Relaxed structures from a DFT study of the aqueous oxidation of the Si-Si bond of SiH(SiH3)2-SiH3 (a cluster model of silicon) by HO2⁻; 6 further explicit waters, multistep oxidation

They can include metastable forms and fragments. Learned potentials proposed many of the starting structures.

The reactants' complex (23 H, 8 O and 4 Si atoms, charge -1, singlet), relaxed in B3LYP-D4 in a continuum of water:
35
pbc="F F F"
Si 1.625 -2.326 1.658
Si 1.568 -0.293 2.826
Si -0.628 0.376 3.282
Si 2.733 1.375 1.671
O 0.275 0.419 0.281
O -0.378 1.682 -0.062
O -1.944 0.138 -3.685
O -0.162 2.127 -2.827
O 1.592 -0.059 -1.95
O -1.609 -1.242 -0.199
O -0.359 -1.923 -2.601
O -3.544 0.24 -1.388
H 1.523 -2.138 0.191
H 2.903 -3.039 1.938
H 0.513 -3.217 2.089
H 2.26 -0.554 4.129
H -0.891 0.336 4.751
H -0.884 1.769 2.837
H -1.625 -0.523 2.645
H 3.851 1.909 2.504
H 1.864 2.543 1.36
H 3.342 0.873 0.415
H 0.116 2.328 0.473
H -1.391 -0.633 -3.417
H -2.587 0.223 -2.944
H -0.804 1.47 -3.185
H -0.252 2.04 -1.852
H 1.144 0.109 -1.058
H 1.257 0.679 -2.493
H -0.858 -0.582 0.052
H -1.826 -1.726 0.611
H -0.846 -1.877 -1.748
H 0.418 -1.334 -2.438
H -3.513 1.124 -0.991
H -2.88 -0.292 -0.876

The products' complex (23 H, 8 O and 4 Si atoms, charge -1, singlet), relaxed in B3LYP-D4 in a continuum of water:
35
pbc="F F F"
Si -0.691 -2.716 -2.759
Si 0.698 -2.056 -0.976
Si 2.682 -1.108 -1.817
Si 0.05 2.133 -1.682
O 0.337 1.415 -0.259
O -0.097 -1.009 0.039
O 0.197 -1.309 2.816
O -3.283 0.746 2.185
O -2.806 -1.132 0.253
O -1.011 2.339 1.906
O 1.053 1.302 3.416
O 2.595 1.679 1.114
H 0.043 -3.642 -3.664
H -1.123 -1.534 -3.552
H -1.911 -3.414 -2.27
H 1.058 -3.271 -0.191
H 2.396 0.058 -2.693
H 3.58 -0.657 -0.719
H 3.406 -2.127 -2.624
H -1.02 3.172 -1.579
H 1.26 2.817 -2.225
H -0.397 1.154 -2.717
H -3.148 -0.862 -0.612
H 0.081 -1.234 1.845
H 0.517 -0.418 3.085
H -4.095 1.223 1.959
H -3.172 0.072 1.468
H -1.821 -1.096 0.159
H 1.778 1.579 0.542
H -0.563 2.009 1.082
H -1.826 1.794 1.995
H 0.253 1.712 3.005
H 1.728 1.403 2.705
H 3.175 0.948 0.854
H 0.078 0.031 -0.092

An intermediate (23 H, 8 O and 4 Si atoms, charge -1, singlet), relaxed in B3LYP-D4 in a continuum of water:
35
pbc="F F F"
Si 1.377 -0.105 4.528
Si 0.343 -0.676 2.503
Si -0.623 -2.789 2.822
Si 1.933 -0.898 0.779
O 0.768 0.004 -0.513
O 0.568 1.411 -0.204
O -1.958 2.27 -2.934
O 0.785 2.795 -2.565
O 1.207 0.018 -3.189
O -1.673 -1.119 -0.824
O -2.16 1.582 -0.242
O -1.529 -0.432 -3.548
H 2.389 -1.128 4.906
H 2.08 1.206 4.439
H 0.402 -0.008 5.651
H -0.786 0.276 2.284
H 0.431 -3.819 3.032
H -1.54 -2.844 3.995
H -1.413 -3.197 1.624
H 2.93 0.198 0.58
H 1.771 -1.989 -0.24
H 2.85 -1.743 1.713
H 0.804 2.375 -1.669
H -2.188 1.89 -1.18
H -1.877 1.332 -3.229
H -1.027 2.578 -2.881
H 1.221 3.654 -2.468
H 1.11 -0.052 -2.202
H 1.248 0.983 -3.327
H -0.747 -0.789 -0.665
H -1.745 -1.958 -0.345
H -0.422 1.484 -0.12
H -2.268 0.611 -0.315
H -0.548 -0.323 -3.542
H -1.712 -0.799 -2.656

An intermediate (23 H, 8 O and 4 Si atoms, charge -1, singlet), relaxed in B3LYP-D4 in a continuum of water:
35
pbc="F F F"
Si 2.882 1.466 -0.298
Si 0.706 2.244 -0.733
Si -0.512 3.368 0.923
Si -0.156 2.027 -2.9
O 0.056 0.487 -0.167
O -1.396 0.399 -0.265
O -2.129 -0.79 2.117
O -1.56 -3.328 1.352
O 0.624 -0.205 2.412
O 1.189 -2.761 1.397
O 0.744 -1.824 -1.228
O -1.684 -3.071 -1.424
H 3.044 0.077 0.218
H 3.694 1.554 -1.548
H 3.54 2.368 0.693
H 1.341 3.632 -1.158
H -1.316 2.549 1.874
H 0.426 4.178 1.757
H -1.452 4.352 0.306
H 0.943 2.204 -3.896
H -0.826 0.738 -3.238
H -1.143 3.11 -3.191
H -1.657 0.039 0.62
H -2.025 -1.75 1.877
H -3.034 -0.688 2.446
H -0.582 -3.233 1.444
H -1.697 -3.305 0.376
H 0.5 0.113 1.482
H -0.298 -0.365 2.687
H 1.08 -1.89 1.846
H 1.182 -2.526 0.444
H 0.531 -0.901 -0.896
H 1.366 -1.71 -1.961
H -1.587 -3.911 -1.897
H -0.793 -2.645 -1.469
